First-principles data

| Formula | Case | Method | d_min(N) at the lowest-energy domain-wall site [Å] | QTAIM (Bader) net charge of N at its lowest-energy position at the domain wall [e] | Shortest nitrogen bond in the energetically preferred domain [Å] | QTAIM (Bader) net charge of N in its favored domain [e] |
|---|---|---|---|---|---|---|
| N-doped 180° (100) domain wall (N on the O site) in the polar orthorhombic Pca2_1 phase of HfO2 | with the tetragonal pattern kept and the polar layers in register, charge -1, defect at (0.25, 0.75, 0.25) of the non-polar parent's cell, 3-fold O site, one defect per 51 Å² of wall | r2SCAN+rVV10 | 2.02 | -1.74 | 2.00 | -1.70 |